Simulation summary

Q: What does r2SCAN meta-GGA give for TaW (space group Cmmm)?
A: The volume per atom is 16.8 Å³/atom.

Q: What does r2SCAN shifted to the HSE06 gap give for RbClF6 (space group R-3)?
A: The direct absorption edge (α = 1 μm⁻¹) is 4.63 eV, the calculated onset–gap separation (E_onset − E_gap) is 0.04 eV, the direct absorption edge (α = 10 μm⁻¹) is 4.63 eV, the α at 589 nm (direct transitions only) is 0.00 per μm and the ideal solar cell efficiency for a 0.5 μm thick absorber with direct absorption only is 0.0 %.

Task: estimate the r2SCAN+rVV10 shifted to the HSE06 gap result for CsCeAgS₃ (space group Cmcm).
Answer: static refractive index n(0) 2.45, high-frequency dielectric constant ε_∞ 6.00, 589 nm refractive index 3.01, double refraction at long wavelengths 0.340, refractive-index anisotropy at 589 nm 0.953 and direct absorption edge (α = 1 μm⁻¹) 2.07 eV

Task: estimate the r2SCAN meta-GGA result for HfIrAl (space group P6̄2m).
Answer: intensity reflection coefficient at 450 nm 51 %, intensity reflection coefficient at 550 nm 51 %, intensity reflection coefficient at 633 nm 46 % and intensity reflection coefficient at 650 nm 46 %

Task: estimate the r2SCAN+rVV10 result for Li₃PrPm₂Te₆ (space group C2/m).
Answer: effective mass of electrons 0.38 m0

Task: estimate the r2SCAN meta-GGA result for Sc₃RhIn₃Si₂ (space group P6̄2m).
Answer: distance between the nearest indium and silicon atoms 2.66 Å, distance between the nearest rhodium and indium atoms 2.71 Å and distance between the nearest scandium and rhodium atoms 2.85 Å

Task: estimate the r2SCAN meta-GGA result for BiTiSbO₆ (space group P3̄1c).
Answer: volume per atom 13.1 Å³/atom

Q: What does HSE06 hybrid DFT give for La₄CmN₅ (space group I4)?
A: The calculated E_gap is 0.85 eV.